Calculated properties

Q: What does DFT (PBEsol) give for orthorhombic SrZn$_2$Al$_5$ (Immm, no. 71)?
A: The density of states within about 0.2 eV of the Fermi level is 0.283 states/eV per atom, the shear modulus (Hill average) is 40.22 GPa, the Young's modulus (Hill average) is 100.1 GPa, the Poisson's ratio (Hill average) is 0.244, the longitudinal speed of sound in a polycrystal is 5.530 km/s and the transverse speed of sound in a polycrystal is 3.216 km/s.

Q: What does DFT (PBEsol) give for the (010) face of orthorhombic Ba$_2$ZnAl$_2$ (Immm, no. 71) (10.3 Å film)?
A: The surface energy is 0.74 J/m².

Task: estimate the PET-OMat-S (machine-learned potential) result for monoclinic HfTiN$_2$ (C2/m, no. 12).
Answer: lowest optical phonon at the zone centre (negative if imaginary) 118.3 cm⁻¹

Q: What does SCAN+rVV10 give for monoclinic InGa$_5$PAs$_5$ (Pm, no. 6)?
A: The calculated widest gap near the Fermi level is 0.621 eV and the calculated gap between filled and empty levels is 0.621 eV.

Q: What does revPBE0 give for monoclinic Ca$_2$MgHg$_3$O$_6$ (C2/m, no. 12)?
A: The volume is 16.4 Å³ per atom.

Task: estimate the DFT (PBEsol) result for a neutral K-site vacancy in orthorhombic RbKPdBr$_4$ (Pmmm, no. 47) (28-atom cell).
Answer: net spin moment of the cell 0.992 μB and largest spin moment on one atom 0.114 μB

Task: estimate the r2SCAN meta-GGA result for orthorhombic Pd$_3$Sb$_2$ (Ibam, no. 72).
Answer: density of states within about 0.2 eV of the Fermi level 0.390 states/eV per atom

Task: estimate the DFT (PBEsol) result for a Ca-on-Mg substitution in beta-NaFeO2-type magnesium silicon nitride (1 in 8).
Answer: substitution energy 0.16 eV

Task: estimate the WC result for the (001) surface of La3NPBi (P21/m) (9.3 Å film).
Answer: work function 2.54 eV

Task: estimate the DFT-LDA result for a sheet of BiSe2 (C2/m) (2 layers).
Answer: ionization energy 5.11 eV

Q: What does BEEF-vdW give for Hf2Fe2Ir4Co3NiGa4 (Fmm2) (remark: doubtful: it includes the strain energy of another functional's geometry)?
A: The energy of mixing from HfFeIr2Co2Ga2 and HfFeIr2Ni2Ga2 in the P-4m2 structure is -2.110 meV/atom.

Q: What does r²SCAN+D3(BJ)-ATM give for the (11-20) surface of Zn4S3Te (R3m) (9.8 Å film)?
A: The ionization energy is 5.53 eV.

Task: estimate the HSE06 hybrid DFT result for trigonal BeZnTe$_2$ (P3m1, no. 156).
Answer: calculated widest gap near the Fermi level 2.561 eV and calculated gap between filled and empty levels 2.561 eV

Q: What does MS-B86bl give for a nanosheet of rhombohedral NbPo$_2$H (R3m, no. 160) (2 layers)?
A: The electron affinity is 3.38 eV.

Q: What does r2SCAN meta-GGA give for RuRhCo2Ni (Cm)?
A: The density is 10.41 g/cm³, the mean distance to the nearest neighbour is 2.526 Å, the lattice constant a is 8.055 Å, the lattice constant b is 3.669 Å, the lattice constant c is 5.697 Å and the β of the conventional cell is 133.9 °.

Q: What does WC give for a (10-11) thin film of Ti$_2$Ta (about 9 Å thick, with Sc for the outermost Ti)?
A: The density of states within about 0.2 eV of the Fermi level is 1.455 states/eV per atom.